Simulation summary

InAlGa2P4 (space group Amm2, No. 38)
functional: GFN1-xTB (tight binding)
remark: without LO-TO splitting
ω_max(Γ): 361 1/cm

PbSn (space group Pmma, No. 51)
functional: DFT-PBEsol
remark: without LO-TO splitting
ω_max(Γ): 167 1/cm

BaSr2Lu4O9 (space group R3, No. 146)
functional: DFT (r2SCAN)
hole effective mass (harmonic mean over directions): 1.211 m₀
maximum phonon frequency at Γ (simulation cell): 696.4 1/cm
formation energy referenced to the R3 phases of Ba3Lu4O9 and Sr3Lu4O9: -12.62 meV per atom

Zr2N (space group P42/mnm, No. 136)
functional: rev-vdW-DF2
E_f: -1.43 eV per atom